* Sr2Ru3B5 (space group C2): r²SCAN reflectivity at 450 nm 41 %, reflectivity at 550 nm 42 %, reflectivity at 633 nm 39 %, reflectivity at 650 nm 40 %
* C9H10ClNO3 (space group Cc): r²SCAN+rVV10 first-neighbor distance r(H–O) 0.98 angstrom, first-neighbor distance r(H–N) 1.01 angstrom, first-neighbor distance r(C–H) 1.08 angstrom, first-neighbor distance r(C–O) 1.25 angstrom, C–C nearest-neighbor distance 1.39 angstrom, first-neighbor distance r(C–Cl) 1.81 angstrom
* Zr2NbGa (space group P4/mmm): r²SCAN average QTAIM atomic volume of Zr 16.8 Å3, average QTAIM atomic volume of Nb 21.8 Å3, average QTAIM atomic volume of Ga 22.4 Å3
* TaVFe2 (space group P4/mmm): r²SCAN plasma energy 4.77 eV, Fermi velocity v_F (rms) 3.72 ×10⁵ m/s, ρλ 8.87 ×10⁻¹⁶ Ω m², plasma frequency along the direction where it is lowest 4.31 eV, largest principal value of ω_p 4.98 eV, ρ × λ (best axis) 8.14 ×10⁻¹⁶ Ω m²
* V4GaAl (space group P4/mmm): r²SCAN absorptive part ε_2 of the interband dielectric function averaged from 800 to 2500 nm 27
* Co4Ni (space group Immm): r²SCAN net magnetization 1.62 Bohr magnetons per atom
* Ba4GeP4 (space group P4_2/nmc): r²SCAN+rVV10 first-neighbor distance r(Ge–P) 2.39 angstrom, first-neighbor distance r(Ba–Ge) 3.26 angstrom
* Ca5Zn2Bi5 (space group C2/m): r²SCAN+rVV10 plasma energy 2.30 eV, Fermi velocity v_F (rms) 4.02 ×10⁵ m/s, ρλ 41.6 ×10⁻¹⁶ Ω m², plasma frequency along the direction where it is lowest 1.52 eV, largest principal value of ω_p 2.83 eV, ρ × λ (best axis) 29.0 ×10⁻¹⁶ Ω m²